First-principles data

crystal; system; theory; remark; result
anatase TiO2 with 2 La for Ti and 2 interstitial Li in 8 formula units; lowest arrangement found, stress-free, space group P-1; r²SCAN+rVV10; "not checked against measurements; the anatase cell is partly reconstructed"; "avg. bond distance for La 2.453 Å; shortest La bond length 2.344 Å; effective coordination number of La 6.8; maximum atomic displacement of La relative to its ideal position 0.77 Å; avg. bond distance for Ti 1.920 Å; shortest Ti bond length 1.819 Å"
anatase TiO2 with 1 La for Ti and 1 interstitial Li in 8 formula units; lowest arrangement found, stress-free, space group P1; r²SCAN+rVV10; not checked against measurements; "avg. bond distance for La 2.350 Å; shortest La bond length 2.263 Å; effective coordination number of La 5.7; maximum atomic displacement of La relative to its ideal position 0.04 Å; avg. bond distance for Ti 1.937 Å; shortest Ti bond length 1.742 Å"
LaLuO3 crystallized in a perovskite lattice; film orientation: (001), biaxial strain: -2%, SG: P21/m; r²SCAN+rVV10; not checked against measurements; "avg. bond distance for La 2.475 Å; shortest La bond length 2.347 Å; effective coordination number of La 5.9; maximum atomic displacement of La relative to its ideal position 0.30 Å; avg. bond distance for Lu 2.171 Å; shortest Lu bond length 2.142 Å"